r2SCAN predicts that NpCuF₆ (space group I4/m) has an atomic volume of 17.6 A^3/atom.
r2SCAN gives FeMnYSi₂ (space group I4̄m2) an E_form of -0.61 eV/atom.